DFT results

Calculations on H as an interstitial at the interface of CoSi2(111) on Si(111), type A (1.95×10¹⁴ per cm²) with DFT-r2SCAN (remark: the contact is strongly strained; an idealized interface; this method failed its lab check) yield an energy change on moving from the main interface site to an interstitial site in the bulk of silicon of 0.83 eV, an energy at an interstitial site in the interface with respect to the main interfacial site of 0.00 eV and an energy of the interstitial configuration in the interior of the CoSi2 layer, measured from the primary interface site of -0.01 eV.
Calculations on Y in place of Ti at the interface of TiSi(001) on Si(111) (1.95×10¹⁴ per cm²) with DFT-HSE06 (remark: the contact is strongly strained; an idealized interface; the same calculation in r2SCAN failed its lab check) yield a site energy w.r.t. the main interface site (substituting for Ti, 1st TiSi atomic layer) of 0.00 eV and an E(Ti site, bulk TiSi) − E(main interface site) of 0.75 eV.
Calculations on C in place of Si at the interface of CoSi2(110) on Si(110) (1.59×10¹⁴ per cm²) with DFT-r2SCAN (remark: another sort of site lies lower; the contact is strongly strained; a lone dopant may differ; an idealized interface; this method failed its lab check) yield a total energy with the impurity replacing Si in the interior of Si minus that with it at the main interface site of 0.21 eV, an energy on the substitutional site in the fifth atomic layer of Si relative to the main interface site of 0.19 eV, a substitutional impurity energy in the third atomic plane of silicon, referenced to the principal interface site of 0.14 eV, a dopant energy on the Si lattice site in the second Si atomic layer from the interface, relative to the primary interface site of 0.00 eV, an E(Si site, 1st atomic layer of Si) − E(main interface site) of 0.25 eV and an energy at an interstitial site in the interface with respect to the main interfacial site of -0.12 eV.
With DFT-HSE06, we obtain for substitutional As on the Si site at the C49-TiSi2(010)/Si(001) interface (1.69×10¹⁴ per cm²) (remark: the contact is strongly strained; an idealized interface; the same calculation in r2SCAN failed its lab check) a total energy with the impurity replacing Si in the interior of Si minus that with it at the main interface site of 1.49 eV, a substitutional impurity energy in the third atomic plane of silicon, referenced to the principal interface site of 0.99 eV, an energy difference between the substitutional Si site in the first atomic layer of C49-TiSi2 and the main interface site (former minus latter) of 0.00 eV and a relative energy of a dopant substituting for Si in bulk C49-TiSi2 (main interface site = 0) of 1.39 eV.
Calculations on S substituting for As at the TiN(001)/In0.5Ga0.5As(001) interface (1.44×10¹⁴ per cm²) with DFT-r2SCAN (remark: an idealized interface; this method failed its lab check on Si and Ge) yield an E(As site, bulk In0.5Ga0.5As) − E(main interface site) of 1.23 eV, an E(As site, 7th In0.5Ga0.5As atomic layer) − E(main interface site) of 1.09 eV, a relative energy (substituting for As in atomic layer 3 of In0.5Ga0.5As, vs. main interface site) of 0.68 eV and a site energy w.r.t. the main interface site (substituting for As, 1st In0.5Ga0.5As atomic layer) of 0.00 eV.
With DFT-HSE06, we obtain for type-B NiSi2(111)/Si(111) interface with Se substituted for Si (1.95×10¹⁴ per cm²) (remark: an idealized interface; the same calculation in r2SCAN failed its lab check) a total energy with the impurity replacing Si in the interior of Si minus that with it at the main interface site of 1.23 eV, a substitutional impurity energy in the third atomic plane of silicon, referenced to the principal interface site of 0.82 eV, a site energy w.r.t. the main interface site (substituting for Si, 1st NiSi2 atomic layer) of 0.00 eV and an E(Si site, bulk NiSi2) − E(main interface site) of 1.31 eV.
With DFT-HSE06, we obtain for germanium replacing silicon at the interface between type-A NiSi2(111) and Si(111) (1.95×10¹⁴ per cm²) (remark: an idealized interface; the same calculation in r2SCAN failed its lab check) a total energy with the impurity replacing Si in the interior of Si minus that with it at the main interface site of 0.01 eV, a substitutional impurity energy in the third atomic plane of silicon, referenced to the principal interface site of 0.01 eV, a dopant energy on the Si lattice site in the second Si atomic layer from the interface, relative to the primary interface site of 0.00 eV and an E(Si site, bulk NiSi2) − E(main interface site) of 0.39 eV.
Calculations on Bi_Si substitutional impurity at the MoSi2(110)∥Si(001) interface (1.12×10¹⁴ per cm²) with DFT-HSE06 (remark: a nearly equal site gives another shift; an idealized interface; the same calculation in r2SCAN failed its lab check) yield a total energy with the impurity replacing Si in the interior of Si minus that with it at the main interface site of 1.04 eV, a substitutional impurity energy in the third atomic plane of silicon, referenced to the principal interface site of -0.05 eV, an E(Si site, 1st atomic layer of Si) − E(main interface site) of 0.00 eV and an E(Si site, bulk MoSi2) − E(main interface site) of 3.26 eV.
With DFT-HSE06, we obtain for La_Si substitutional defect at the Si(001)-SiO2 interface, graded-interface model (1.69×10¹⁴ per cm²) (remark: a nearly equal site gives another shift; energies inside the insulator are largely the cost of charging the slab; a lone dopant may differ; an idealized interface; this method failed its lab check) a total energy with the impurity replacing Si in the interior of Si minus that with it at the main interface site of 1.64 eV, an E(Si site, 1st atomic layer of Si) − E(main interface site) of 0.02 eV and an E(X_Si, interface) − E(X, main interface site) of 0.00 eV.
Calculations on titanium substitution for nickel at the NiGe(101)/Ge(111) interface (1.79×10¹⁴ per cm²) with DFT-HSE06 (remark: an idealized interface; the same calculation in r2SCAN failed its lab check) yield an energy for Ni-site substitution in the second NiGe atomic layer with respect to the main interfacial site of 0.00 eV, a relative energy (substituting for Ge in atomic layer 3 of NiGe, vs. main interface site) of -0.01 eV and an E(Ni site, bulk NiGe) − E(main interface site) of 0.84 eV.
Calculations on Zr in place of Ti at the interface of C49-TiSi2(021) on Si(110) (1.19×10¹⁴ per cm²) with DFT-r2SCAN (remark: the contact is strongly strained; an idealized interface; this method failed its lab check) yield an energy change on moving from the main interface site to an interstitial site in the bulk of silicon of 4.53 eV, a relative energy of the substitutional impurity on the Ti site in the third atomic layer of C49-TiSi2, referenced to the main interface site of 0.00 eV and a relative energy of a dopant substituting for Ti in bulk C49-TiSi2 (main interface site = 0) of 0.64 eV.
Calculations on Ge in place of Ga or In at the interface of In0.5Ga0.5As on InP(001) (1.43×10¹⁴ per cm²) with DFT-r2SCAN yield an E(In site, bulk InP) − E(main interface site) of 0.17 eV, an E(In site, 7th InP atomic layer) − E(main interface site) of 0.17 eV, a relative energy (substituting for In in atomic layer 3 of InP, vs. main interface site) of 0.14 eV, a site energy w.r.t. the main interface site (substituting for In, 1st InP atomic layer) of 0.09 eV, an energy for In-site substitution in the second In0.5Ga0.5As atomic layer with respect to the main interfacial site of 0.00 eV and an energy for Ga-site substitution in the second In0.5Ga0.5As atomic layer with respect to the main interfacial site of 0.04 eV.
With DFT-HSE06, we obtain for a substitutional B impurity (Ge or Si site) at the Ge-on-Si(110) interface (1.59×10¹⁴ per cm²) a total energy with the impurity replacing Si in the interior of Si minus that with it at the main interface site of 0.47 eV, an E(Ge site, 1st atomic layer of Ge) − E(main interface site) of 0.06 eV, a dopant energy on the Ge lattice site in the second Ge atomic layer from the interface, relative to the primary interface site of 0.00 eV and a total energy with the impurity replacing Ge in the interior of Ge minus that with it at the main interface site of -0.14 eV.
With DFT-r2SCAN, we obtain for interstitial F at the Al0.25Ga0.75As/GaAs(001) interface (1.56×10¹⁴ per cm²) an energy of the interstitial configuration in the interior of the GaAs layer, measured from the primary interface site of 0.61 eV, an energy at an interstitial site in the interface with respect to the main interfacial site of 0.00 eV and an energy of the interstitial configuration in the interior of the Al0.25Ga0.75As layer, measured from the primary interface site of 0.03 eV.
Calculations on substitutional Sb on the Si site at the GaP/Si(001) interface (1.69×10¹⁴ per cm²) with DFT-r2SCAN yield a total energy with the impurity replacing Si in the interior of Si minus that with it at the main interface site of -0.03 eV, a substitutional impurity energy in the seventh atomic plane of silicon, referenced to the principal interface site of -0.02 eV, a substitutional impurity energy in the third atomic plane of silicon, referenced to the principal interface site of 0.04 eV, a dopant energy on the Si lattice site in the second Si atomic layer from the interface, relative to the primary interface site of 0.00 eV and an E(Si site, 1st atomic layer of Si) − E(main interface site) of 0.55 eV.
With DFT-HSE06, we obtain for F (interstitial) at the boundary between the GaP layer and the underlying Si(001) (1.69×10¹⁴ per cm²) an energy change on moving from the main interface site to an interstitial site in the bulk of silicon of 0.35 eV, an energy at an interstitial site in the interface with respect to the main interfacial site of 0.00 eV and an energy of the interstitial configuration in the interior of the GaP layer, measured from the primary interface site of 0.66 eV.
With DFT-HSE06, we obtain for La_Ni substitutional defect at the interface between NiSi2(001) and Si(001) (1.69×10¹⁴ per cm²) (remark: another sort of site lies lower; a lone dopant may differ; an idealized interface; the same calculation in r2SCAN failed its lab check) an energy at an interstitial site in the interface with respect to the main interfacial site of -0.80 eV, an E(X_Ni, interface) − E(X, main interface site) of 0.00 eV and an E(Ni site, bulk NiSi2) − E(main interface site) of 3.38 eV.
With DFT-r2SCAN, we obtain for Al_Si substitutional impurity at the Ti5Si3(0001)∥Si(111) interface (1.95×10¹⁴ per cm²) (remark: another sort of site lies lower; the contact is strongly strained; an idealized interface; this method failed its lab check) a total energy with the impurity replacing Si in the interior of Si minus that with it at the main interface site of 1.24 eV, an E(Si site, 6th atomic layer of Si) − E(main interface site) of 1.16 eV, a substitutional impurity energy in the third atomic plane of silicon, referenced to the principal interface site of 0.69 eV, a dopant energy on the Si lattice site in the second Si atomic layer from the interface, relative to the primary interface site of 0.00 eV, an E(Si site, 1st atomic layer of Si) − E(main interface site) of 0.04 eV and an E(Ti site, bulk Ti5Si3) − E(main interface site) of 0.32 eV.
With DFT-r2SCAN, we obtain for La segregated on the Ti site at the C49-TiSi2(131)/Si(111) contact interface (1.3×10¹⁴ per cm²) (remark: an idealized interface; this method failed its lab check) an energy difference between the substitutional Ti site in the first atomic layer of C49-TiSi2 and the main interface site (former minus latter) of 0.00 eV and a relative energy of a dopant substituting for Ti in bulk C49-TiSi2 (main interface site = 0) of 3.45 eV.
Calculations on In in place of Si at the interface of NiSi2(111) on Si(111), type B (1.95×10¹⁴ per cm²) with DFT-r2SCAN (remark: an idealized interface; this method failed its lab check) yield a relative energy (substituting for Si in atomic layer 3 of NiSi2, vs. main interface site) of 0.59 eV and an E(Si site, bulk NiSi2) − E(main interface site) of 0.10 eV.
Calculations on Ga_Si substitutional impurity at the ZrSi(001)∥Si(111) interface (1.95×10¹⁴ per cm²) with DFT-HSE06 (remark: the contact is strongly strained; an idealized interface; the same calculation in r2SCAN failed its lab check) yield a total energy with the impurity replacing Si in the interior of Si minus that with it at the main interface site of 1.08 eV, a substitutional impurity energy in the third atomic plane of silicon, referenced to the principal interface site of 0.54 eV, a dopant energy on the Si lattice site in the second Si atomic layer from the interface, relative to the primary interface site of 0.00 eV and an E(Si site, bulk ZrSi) − E(main interface site) of 0.70 eV.
Calculations on N in place of Ge or Si at the interface of Si on Si0.75Ge0.25(001) (1.66×10¹⁴ per cm²) with DFT-r2SCAN (remark: another sort of site lies lower; the alloy is an ordered stand-in; a nearly equal site gives another shift) yield an energy change on moving from the main interface site to an interstitial site in the bulk of silicon of -0.30 eV.
Calculations on Ga- or In-site Fe at the In0.25Ga0.75N-on-GaN(0001) interface (2.85×10¹⁴ per cm²) with DFT-HSE06 (remark: a nearly equal site gives another shift) yield an E(Ga site, bulk GaN) − E(main interface site) of 0.05 eV, a site energy w.r.t. the main interface site (substituting for Ga, 1st GaN atomic layer) of 0.04 eV, an energy for Ga-site substitution in the second In0.25Ga0.75N atomic layer with respect to the main interfacial site of 0.00 eV and an E(Ga site, bulk In0.25Ga0.75N) − E(main interface site) of -0.02 eV.
Calculations on H_i at the β-Si3N4/Si(111) interface (1.95×10¹⁴ per cm²) with DFT-HSE06 (remark: energies inside the insulator are largely the cost of charging the slab; an idealized interface; this method failed its lab check) yield an energy change on moving from the main interface site to an interstitial site in the bulk of silicon of 1.89 eV and an energy at an interstitial site in the interface with respect to the main interfacial site of 0.00 eV.